Computed values

compound	system	method	remark	result
step from cyclo[C(C(CH)(CH₂))CCHC(CH₂)CHCH]* and O* (initial state) to cyclo[C(C(C)(CH₂))CCHC(CH₂)CHCH]* and OH* (final state) on the Ru(101̄5) facet	-	optB88-vdW//rev-vdW-DF2	the same calculation in rev-vdW-DF2 missed its lab check	activation barrier from reactants adsorbed at infinite separation 1.61 eV
2H-molybdenum disulfide	aluminum at the molybdenum position (Al_Mo)	r2SCAN+rVV10 with HSE06 band edges	a charge may not be stable; a lower state may be missing; this method missed its lab check	lowest stable charge state -3 e
S-covered Cu(111) at a coverage of 9.1 S atoms/nm², starting from the clean surface	removal of one surface atom as Cu(g), 0.66 nm^2 surface supercell	r2SCAN+rVV10	not checked against measurements; a rebuilt layer, which a real surface needn't reach; an upper bound	lowest removal energy found among the sites, with any ligands supplied by the surface 4.25 eV
reaction Co(CH3CH(CH2)CH3)(tmeda)Cl* → Co(tmeda)Cl* + CH3CH(CH2)CH3* on Al/Co-terminated CoAl(110)	tmeda: tetramethylethylenediamine	harmonic transition-state theory on r2SCAN+rVV10//rev-vdW-DF2	the same calculation in rev-vdW-DF2 missed its lab check on barriers; the energy of spin polarization is rev-vdW-DF2's; may be too high, as its change with spin is borrowed; the barrier may be far too high, as the path may not begin at the reactant's lowest pose; the slab's lower magnetic state isn't used	300 °C reverse rate constant per site at unit coverages, log10(k/s⁻¹) -0.8
gas-phase ion-pair formation e⁻ + nPr → C3H6⁺ + H⁻ + e⁻	parent molecule: propyl radical	CCSD(T)//ωB97X-D3(BJ)	not checked against measurements	thermochemical threshold at 0 K 10.34 eV
gaseous Mo(OMe)4⁻	anion of: tetramethoxomolybdenum	ωB97M-V//ωB97X-D3(BJ)	a ground state's spin is unsure	2S+1 (ground state) 4
aqueous oxidation of the Ge-Ge bond of GeH3-GeH3 (a cluster model of germanium) by peracetic acid	etchant conc. 1 M, single-step oxidation, 3 added explicit H₂O	ωB97M-V/SMD//B3LYP-D4	this method missed its lab check	Gibbs free energy of association of the separated reactants into the reactant complex at 25 °C 23.0 kJ/mol; G_rel of the product complex (25 °C, reference: infinitely separated reactants) -334.4 kJ/mol
Si-N bond scission by aqueous H₂SO₄ in Si(NH₂)₃-NHSiH₃ (a model cluster for Si3N4)	associative route in 1 M pre-associated etchant with 3 extra explicit solvent waters	r2SCAN-D4/SMD//B3LYP-D4	this method missed its lab check; in ωB97M-V/SMD it lies below a neighboring minimum, so is no barrier from that side	Gibbs free energy of the second transition state (H transfer) relative to the separated reactants at 25 °C -60.4 kJ/mol; Gibbs free energy of TS5 (H transfer) relative to the separated reactants at 25 °C -91.6 kJ/mol; Gibbs energy of the sixth transition state relative to the separated reactants (H transfer, 25 °C) -86.4 kJ/mol